First-principles data

PBE+D3 gives the (110) surface of SiSe2 [I-42d] (8.0 Å film) (remark: doubtful: it includes the strain energy of another functional's geometry) a surface energy σ of 0.61 J m⁻².

PET-OMAD-S (machine-learned potential) predicts that a neutral selenium-site vacancy (VSe) (site 6 of 7) in Ga4SnSe7 [Pc] (24-atom simulation cell, with respect to the elemental phases) has a formation enthalpy of 2.11 eV.

HSE06@PBE predicts that the (11-20) surface of HgMgTe2 [R3m] (6.9 Å film) has a computed smallest direct gap of 1.980 eV.

DFT (PBE) gives the AuLaO2(11-20) surface [R-3m] (3.9 Å slab) a computed energy gap of 2.93 eV.

DFT (PBEsol) gives lead incorporated on the germanium sublattice (PbGe) in PdCo3GeSi3 [R3] (on 1 of 4 sublattice sites) a cell parameter a of 6.420 Å, a c-axis length of 8.102 Å, a mean dopant–neighbour distance over the 13 closest atoms of 2.754 Å and a volumetric strain based on volume per atom of 2.984 %.

DFT (PBEsol) predicts that a neutral arsenic-site vacancy (VAs) (site 3 of 3) in AlInPAs [P3m1] (36 atoms/cell) (remark: doubtful) has a net μ_spin per cell of 0.333 Bohr magnetons and a highest spin magnetic moment among all atomic sites of 0.025 Bohr magnetons.

optB88-vdW gives a two-dimensional (2D) nanosheet of 1T-TiSe2 (layer count 3) a density of electronic states g(E) within roughly 0.2 eV on either side of the Fermi level of 0.266 states/eV per atom.

rev-vdW-DF2 predicts that a neutral Te vacancy (site 2 of 3) in Mo2STe3 [P3m1] (24-atom cell) has a computed energy separation between the highest filled and lowest empty states of 0.164 eV.

PBEsol+D3(BJ) predicts that the RbAsF6(11-20) surface [R-3] (11.4 Å slab) (remark: doubtful: it includes the strain energy of another functional's geometry) has a surface energy σ of 0.19 J m⁻².

r2SCAN meta-GGA predicts that a neutral indium-on-arsenic antisite defect (InAs) (site 2 of 2) in In4BAs2Sb3 [Cm] (30 atoms/cell) has a density of electronic states g(E) within roughly 0.4 eV on either side of the Fermi level of 0.226 states/eV per atom.

DFT (PBE) predicts that the (110) surface of CsRbPt3S4 [Fmm2] (8.3 Å film) has a vacuum work function of 4.18 eV.

DFT (PBE) predicts that the MoHfCN(11-20) surface [P3m1] (8.9 Å slab) has a vacuum work function of 4.01 eV.